Computed values

r2SCAN+rVV10 predicts that Cd25Fe2S27 in R3m, #160 (far pair) (remark: doubtful: the moment doesn't fit the electron count, so bands are partly filled on this k-mesh) has a net spin magnetization integrated over the cell of 8.625 μ_B and a maximum atom-resolved spin moment of 3.661 μ_B.

LDA gives a (1 0 1)-oriented surface of W2Mo5 in I4/mmm, #139 (9.3 Å film) (remark: doubtful: it includes the strain energy of another functional's geometry) a surface energy per unit area of 3.8 J/m².

HSE06 predicts that a (0 0 1)-oriented surface of V2MoO6 in P4_2/mnm, #136 (4.1 Å film) (remark: doubtful: it includes the strain energy of another functional's geometry) has a surface energy per unit area of 1.2 J/m².

TASK predicts that Nb substituting for V (site 3 of 3) in Ba2V3O9 in P21 (1 in 6) has a net spin magnetization integrated over the cell of 2 μ_B and a maximum atom-resolved spin moment of 1.894 μ_B.